HISS gives a hafnium self-interstitial (Hfᵢ) in monoclinic HfO₂ in P2₁/c (net spin 1 μB at charge +1 and 0 μB at charge 0, in a metastable form at charge 0) (remark: the host also self-traps holes; such values missed their lab check) a vertical emission energy if radiative (hole capture at charge 0) of 4.86 eV and a vertical photoionization energy (hole release from charge +1) of 6.38 eV.